First-principles data

| crystal | case | functional | remark | result |
|---|---|---|---|---|
| bare Ge(100), with buckled dimers (p(2×2)) | Si atom (in I2Si; bonded to 2 I, and to Ge of the surface) of reacted SiI4 (split into I2Si (on Ge) and 2 × I (on Ge)), coverage 0.78 per nm² | HSE06 ΔSCF on r2SCAN+rVV10 geometries | its lab check passed, but had no case like this; other products may be lower | core-level Si 2p3/2 binding energy (from the vacuum level of the adsorbate-free surface, calibrated to one measured line) 105.43 eV |
| H_i near a-Al2O3 on β-Ga2O3(-201) | 4.7 Å deep in the amorphous Al2O3 measured from interface #1, number of bonds: 1 to O for charge +1 e, 2 to Al for charge -1 e | DFT (r2SCAN) | one site in one model; a metastable level in HSE06; the same calculation in HSE06 missed its lab check | transition level above valence band of β-Ga2O3 (0/-1) 2.66 eV |
| amorphous In-Zn oxide (In:Zn = 5:1) | O atom (bonded to 4 In at 2.10 to 2.29 Å), defect-free, quenched sample 3 | HSE06 on r2SCAN geometries | such values missed their lab check; a learned potential made the glass | quadrupole coupling C_Q of ¹⁷O 2.75 MHz |
| tetragonal polymorph of ZrO2 (P42/nmc) with 9.38% of its cation sites taken by La and 9.38% by V | stress-free, Zr26La3V3O64 SQS supercell, one configuration | hybrid DFT (HSE06) | not checked against measurements; the tetragonal cell is distorted, and is tetragonal only on average | calculated band gap (counting any defect levels) 4.0 eV |